Simulation summary

Q: What does RPBE//r2SCAN+rVV10 give for the reaction Ga-O-H* + SiCl4 → Ga-O-SiCl3* + HCl (next cycle's ligand exchange; following O-H* + GaMe3 → O-GaMe2* + CH4 and then O-GaMe2* + H2O → O-GaMe(OH)* + CH4 and then O-GaMe(OH)* + H2O → O-Ga(OH)2* + CH4; the grafted Ga is bonded to one O and one OH of the surface) on α-cristobalite SiO2(101) surface with 4.9 single silanol groups/nm² (calculated in a cell of 1.63 square nanometers) (remark: not checked against measurements; the starting surface has a lower form)?
A: The initial-state adsorption energy ΔE_ads (negative if energetically favourable) is 0.23 eV, the reaction energy after byproduct desorption, relative to the separated reactants is -0.27 eV, the ΔE from infinitely separated reactants to infinitely separated products for the best of the sites tested is -0.21 eV, the net energy change for adsorption plus surface reaction, starting from separated reactants and excluding product desorption is -0.24 eV and the desorption energy E_des of the gaseous product is -0.03 eV.

Q: What does rev-vdW-DF2//r2SCAN+rVV10 give for the reaction H2S(g) → SH* + H* (dissociative adsorption) at neighbouring atoms of two dimers in one row (bare Ge and bare Ge) on clean Ge(001)-(2×1) (cell cross-section 2.56 nm² parallel to the surface) (remark: not checked against measurements)?
A: The binding energy before reaction (negative if bound) is -0.66 eV and the reaction energy relative to the separated reactants is -1.19 eV.